Computed values

Q: What does B3LYP give for magnesium mercury telluride (MgHg₂Te₃) (space group #9)?
A: The calculated smallest direct gap is 1.129 eV.

Task: estimate the HISS result for C₄H₅N₃O₅ (space group #2) (at a pressure of 3 GPa).
Answer: calculated smallest direct gap 3.914 eV